Computed values

At the LDA level, a two-dimensional crystal of manganese ditelluride (#164) (3-layer stack) (remark: doubtful) shows a magnetocrystalline anisotropy energy (MAE, easy axis positive) of 0.308 meV atom⁻¹.